tetragonal ClH4Rb5 in I4/mmm; HSE06@PBE; calculated energy band gap: 3.78 eV
monoclinic O5TaV in P21/m; HSE; calculated energy band gap: 3.00 eV
trigonal HgSSeZn in P3m1; PBEsol+U; calculated energy band gap: 0.18 eV
HfZrSi2 in P21/m, (100) surface, 10.6 Å film; GGA-PBE; calculated energy band gap: 0.00 eV
InGaBP3 in P3m1, (11-20) surface, 5.6 Å film; PW91; calculated energy band gap: 0.00 eV
tetragonal zirconium silicate in I-4m2; r²SCAN; calculated energy band gap: 3.87 eV [measured: ZrSiO4 (phase not stated): band gap 6.5 eV]
trigonal STeW in P-3m1, 2D form, layer count 1; HSE06@PBE; calculated energy band gap: 1.85 eV
antifluorite lithium sulfide in Fm-3m, (110) face, 4.0 Å thick film; GGA-PBE; calculated energy band gap: 3.42 eV